DFT results

1. Nb3SbS6 (space group P-62m): r2SCAN+rVV10 net magnetic moment μ 0.00 μB per atom